Computed values

Within HSE06-D3(BJ)//r2SCAN+rVV10, the reaction Si-H* + Zr(NEtMe)4 → Si-NEtMe* + ZrH(NEtMe)3 (ligand's swap with surface hydrogen) on Si(100)-(2×1), with one H on each dimer atom (1.18 nm² cell) (remark: not checked against measurements; the saddle covers only part of the step) is found to have an overall barrier (largest rise from any state to a later one, desorption included) of 1.37 eV.